Simulation summary

| Formula | Symmetry | System | Functional | Remark | Substitutional energy [eV] |
|---|---|---|---|---|---|
| TaIrSi | F-43m, cubic | ruthenium dopant on an iridium site (Ru_Ir), site fraction 1/16 | rev-vdW-DF2 | doubtful: it includes the strain energy of another functional's geometry | 1.41 |